Compound  Space group  Method  Calculated density [g/cc]  E_hull (compound itself excluded from the hull) [meV atom⁻¹]  E_coh [eV/atom]  DOS at the Fermi level [per eV per atom]
Ir2Ga2Ge  Pbcn  DFT (r2SCAN)  12.81  12  5.21  0.07